Within PBEsol+SOC, UB2C [R-3m, #166] (remark: doubtful) is found to have a density of states within about 0.4 eV of the Fermi level of 1.065 states/eV per atom, a largest spin moment on one atom of 1.260 μB and a largest orbital moment on one atom, in size of 1.021 μB.
Within r2SCAN, K3CuS2 [I41/amd, #141] is found to have a formation energy of -1.08 eV/atom.
Within MS2, YbScRh2Te2 [P-4m2, #115] (-0.5% biaxial strain in the (001) plane) is found to have a density of states within about 0.2 eV of the Fermi level of 0.551 states/eV per atom.
YCr2Ga2 [I4/mmm, #139] was studied in r2SCAN, where its net magnetic moment equals 0.00 μB/atom.